r2SCAN + spin-orbit coupling gives free holes in NO3PSr2 in Pnma a thermopower S with 1e+18 carriers/cm³ at 900 K of 755 μV K⁻¹, a thermopower S with 1e+19 carriers/cm³ at 900 K of 557 μV K⁻¹, a thermopower S with 1e+20 carriers/cm³ at 900 K of 359 μV K⁻¹ and a thermopower S with 1e+21 carriers/cm³ at 900 K of 166 μV K⁻¹.
r2SCAN + spin-orbit coupling gives free holes in ordered ZnGeAs1.5P0.5 in C2 (remark: The undoped crystal's own electrons and holes change the coefficient by 10 μV/K or more up to 10¹⁸ per cm³ at 900 K, and the second set's often at heavier doping and lower temperature too. Those values hang on the gap, and on giving electrons and holes the same relaxation time. r2SCAN usually makes a gap too narrow. HSE06 gives these bands a gap of 1.30 eV) a thermopower S with 1e+18 carriers/cm³ at 900 K of 557 μV K⁻¹, a thermopower S with 1e+19 carriers/cm³ at 900 K of 435 μV K⁻¹, a thermopower S with 1e+20 carriers/cm³ at 900 K of 251 μV K⁻¹ and a thermopower S with 1e+21 carriers/cm³ at 900 K of 108 μV K⁻¹.
r2SCAN + spin-orbit coupling predicts that free holes in AsCu3S2Se2 in Fmm2 (remark: The undoped crystal's own electrons and holes change the coefficient by 10 μV/K or more up to 10²¹ per cm³ at 300 K, up to 10²¹ at 600 K and up to 10²¹ at 900 K, and the second set's often at heavier doping and lower temperature too. Those values hang on the overlap, and on giving electrons and holes the same relaxation time. r2SCAN can close a real gap) has a thermopower S with 1e+18 carriers/cm³ at 900 K of 50 μV K⁻¹, a thermopower S with 1e+19 carriers/cm³ at 900 K of 51 μV K⁻¹, a thermopower S with 1e+20 carriers/cm³ at 900 K of 55 μV K⁻¹ and a thermopower S with 1e+21 carriers/cm³ at 900 K of 79 μV K⁻¹.
HSE06 + spin-orbit coupling predicts that free holes in lead zirconate in R-3 has a thermopower S with 1e+18 carriers/cm³ at 900 K of 639 μV K⁻¹, a thermopower S with 1e+19 carriers/cm³ at 900 K of 441 μV K⁻¹, a thermopower S with 1e+20 carriers/cm³ at 900 K of 250 μV K⁻¹ and a thermopower S with 1e+21 carriers/cm³ at 900 K of 95 μV K⁻¹.
r2SCAN + spin-orbit coupling predicts that free holes in ZrTi2Ni4Sb4 (zirconium titanium nickel antimonide) in I-42m (remark: The undoped crystal's own electrons and holes change the coefficient by 10 μV/K or more up to 10¹⁸ per cm³ at 600 K and up to 10¹⁹ at 900 K, and the second set's often at heavier doping and lower temperature too. Those values, of which some even have their sign reversed, hang on the gap, and on giving electrons and holes the same relaxation time. HSE06 gives these bands a gap of 0.92 eV) has a thermopower S with 1e+18 carriers/cm³ at 900 K of -98 μV K⁻¹, a thermopower S with 1e+19 carriers/cm³ at 900 K of 278 μV K⁻¹, a thermopower S with 1e+20 carriers/cm³ at 900 K of 422 μV K⁻¹ and a thermopower S with 1e+21 carriers/cm³ at 900 K of 232 μV K⁻¹.
HSE06 + spin-orbit coupling gives electron transport in Hg3S2Se in Cmc2_1 a thermopower S with 1e+18 carriers/cm³ at 900 K of -133 μV K⁻¹ and a thermopower S with 1e+19 carriers/cm³ at 900 K of -111 μV K⁻¹.
HSE06 + spin-orbit coupling predicts that electron transport in alpha-quartz silica has a thermopower S with 1e+18 carriers/cm³ at 900 K of -546 μV K⁻¹, a thermopower S with 1e+19 carriers/cm³ at 900 K of -349 μV K⁻¹ and a thermopower S with 1e+20 carriers/cm³ at 900 K of -165 μV K⁻¹.
r2SCAN + spin-orbit coupling gives electron transport in ordered ZnGe0.5Si0.5N2 in I-42m a thermopower S with 1e+18 carriers/cm³ at 900 K of -470 μV K⁻¹, a thermopower S with 1e+19 carriers/cm³ at 900 K of -275 μV K⁻¹ and a thermopower S with 1e+20 carriers/cm³ at 900 K of -110 μV K⁻¹.
r2SCAN + spin-orbit coupling predicts that electron transport in copper(I) chloride-IV (remark: The undoped crystal's own electrons and holes change the coefficient by 10 μV/K or more up to 10¹⁸ per cm³ at 900 K, and the second set's often at heavier doping and lower temperature too. Those values hang on the gap, and on giving electrons and holes the same relaxation time. r2SCAN usually makes a gap too narrow. HSE06 gives these bands a gap of 2.13 eV) has a thermopower S with 1e+18 carriers/cm³ at 900 K of -402 μV K⁻¹, a thermopower S with 1e+19 carriers/cm³ at 900 K of -281 μV K⁻¹ and a thermopower S with 1e+20 carriers/cm³ at 900 K of -116 μV K⁻¹.
r2SCAN + spin-orbit coupling gives holes in matlockite-type SrClF in P4/nmm (remark: The holes are so heavy that they may hop rather than move in bands, which the calculation assumes) a thermopower S with 1e+18 carriers/cm³ at 900 K of 889 μV K⁻¹, a thermopower S with 1e+19 carriers/cm³ at 900 K of 690 μV K⁻¹, a thermopower S with 1e+20 carriers/cm³ at 900 K of 492 μV K⁻¹ and a thermopower S with 1e+21 carriers/cm³ at 900 K of 296 μV K⁻¹.
r2SCAN + spin-orbit coupling gives electron transport in O2SeSr2TeZn2 in P3m1 a thermopower S with 1e+18 carriers/cm³ at 900 K of -474 μV K⁻¹, a thermopower S with 1e+19 carriers/cm³ at 900 K of -280 μV K⁻¹ and a thermopower S with 1e+20 carriers/cm³ at 900 K of -109 μV K⁻¹.
HSE06 + spin-orbit coupling gives electron transport in delafossite AgLuO2 in R-3m a thermopower S with 1e+18 carriers/cm³ at 900 K of -573 μV K⁻¹, a thermopower S with 1e+19 carriers/cm³ at 900 K of -376 μV K⁻¹, a thermopower S with 1e+20 carriers/cm³ at 900 K of -189 μV K⁻¹ and a thermopower S with 1e+21 carriers/cm³ at 900 K of -66 μV K⁻¹.
HSE06 + spin-orbit coupling gives free holes in SrYAl3O7 (strontium yttrium aluminum oxide) in Cmm2 (remark: The holes are so heavy that they may hop rather than move in bands, which the calculation assumes) a thermopower S with 1e+18 carriers/cm³ at 900 K of 828 μV K⁻¹, a thermopower S with 1e+19 carriers/cm³ at 900 K of 630 μV K⁻¹, a thermopower S with 1e+20 carriers/cm³ at 900 K of 432 μV K⁻¹ and a thermopower S with 1e+21 carriers/cm³ at 900 K of 238 μV K⁻¹.
r2SCAN + spin-orbit coupling predicts that electron transport in AgScCr2O8 (silver scandium chromium oxide) in I-4m2 (remark: The undoped crystal's own electrons and holes change the coefficient by 10 μV/K or more up to 10¹⁹ per cm³ at 900 K, and the second set's often at heavier doping and lower temperature too. Those values hang on the gap, and on giving electrons and holes the same relaxation time. r2SCAN usually makes a gap too narrow. HSE06 gives these bands a gap of 1.73 eV) has a thermopower S with 1e+18 carriers/cm³ at 900 K of -360 μV K⁻¹, a thermopower S with 1e+19 carriers/cm³ at 900 K of -464 μV K⁻¹, a thermopower S with 1e+20 carriers/cm³ at 900 K of -311 μV K⁻¹ and a thermopower S with 1e+21 carriers/cm³ at 900 K of -147 μV K⁻¹.
HSE06 + spin-orbit coupling gives free holes in Sr2SnF8 (strontium tin fluoride) in C2/m a thermopower S with 1e+18 carriers/cm³ at 900 K of 814 μV K⁻¹, a thermopower S with 1e+19 carriers/cm³ at 900 K of 615 μV K⁻¹, a thermopower S with 1e+20 carriers/cm³ at 900 K of 417 μV K⁻¹ and a thermopower S with 1e+21 carriers/cm³ at 900 K of 220 μV K⁻¹.
HSE06 + spin-orbit coupling gives electron transport in K3Rh(C2O4)2Cl2·4H2O in C2/m (remark: The electrons are so heavy that they may hop rather than move in bands, which the calculation assumes) a thermopower S with 1e+18 carriers/cm³ at 900 K of -745 μV K⁻¹, a thermopower S with 1e+19 carriers/cm³ at 900 K of -546 μV K⁻¹, a thermopower S with 1e+20 carriers/cm³ at 900 K of -346 μV K⁻¹ and a thermopower S with 1e+21 carriers/cm³ at 900 K of -132 μV K⁻¹.
r2SCAN + spin-orbit coupling predicts that electron transport in KNaO4S in P3m1 has a thermopower S with 1e+18 carriers/cm³ at 900 K of -560 μV K⁻¹, a thermopower S with 1e+19 carriers/cm³ at 900 K of -364 μV K⁻¹ and a thermopower S with 1e+20 carriers/cm³ at 900 K of -177 μV K⁻¹.
r2SCAN + spin-orbit coupling gives holes in LiBH4 in Pnma a thermopower S with 1e+18 carriers/cm³ at 900 K of 871 μV K⁻¹, a thermopower S with 1e+19 carriers/cm³ at 900 K of 673 μV K⁻¹, a thermopower S with 1e+20 carriers/cm³ at 900 K of 475 μV K⁻¹ and a thermopower S with 1e+21 carriers/cm³ at 900 K of 282 μV K⁻¹.
HSE06 + spin-orbit coupling predicts that electron transport in Ag2O4SiZn in Pc has a thermopower S with 1e+18 carriers/cm³ at 900 K of -510 μV K⁻¹, a thermopower S with 1e+19 carriers/cm³ at 900 K of -314 μV K⁻¹ and a thermopower S with 1e+20 carriers/cm³ at 900 K of -137 μV K⁻¹.
HSE06 + spin-orbit coupling predicts that electron transport in Bi2OS2 in Cmc2_1 has a thermopower S with 1e+18 carriers/cm³ at 900 K of -540 μV K⁻¹, a thermopower S with 1e+19 carriers/cm³ at 900 K of -345 μV K⁻¹, a thermopower S with 1e+20 carriers/cm³ at 900 K of -178 μV K⁻¹ and a thermopower S with 1e+21 carriers/cm³ at 900 K of -102 μV K⁻¹.
r2SCAN + spin-orbit coupling gives free holes in AlFO3Te in P2_1/c a thermopower S with 1e+18 carriers/cm³ at 900 K of 777 μV K⁻¹, a thermopower S with 1e+19 carriers/cm³ at 900 K of 579 μV K⁻¹, a thermopower S with 1e+20 carriers/cm³ at 900 K of 381 μV K⁻¹ and a thermopower S with 1e+21 carriers/cm³ at 900 K of 190 μV K⁻¹.
r2SCAN + spin-orbit coupling predicts that electrons in Zn2(AsO4)(OH) in P-1 has a thermopower S with 1e+18 carriers/cm³ at 900 K of -506 μV K⁻¹, a thermopower S with 1e+19 carriers/cm³ at 900 K of -311 μV K⁻¹ and a thermopower S with 1e+20 carriers/cm³ at 900 K of -134 μV K⁻¹.
HSE06 + spin-orbit coupling predicts that free holes in GaSe2 (gallium selenide) in P1 has a thermopower S with 1e+18 carriers/cm³ at 900 K of 717 μV K⁻¹, a thermopower S with 1e+19 carriers/cm³ at 900 K of 520 μV K⁻¹, a thermopower S with 1e+20 carriers/cm³ at 900 K of 323 μV K⁻¹ and a thermopower S with 1e+21 carriers/cm³ at 900 K of 138 μV K⁻¹.
HSE06 + spin-orbit coupling gives free holes in ordered ZnSnAs0.5P1.5 in C2 a thermopower S with 1e+18 carriers/cm³ at 900 K of 651 μV K⁻¹, a thermopower S with 1e+19 carriers/cm³ at 900 K of 454 μV K⁻¹, a thermopower S with 1e+20 carriers/cm³ at 900 K of 264 μV K⁻¹ and a thermopower S with 1e+21 carriers/cm³ at 900 K of 107 μV K⁻¹.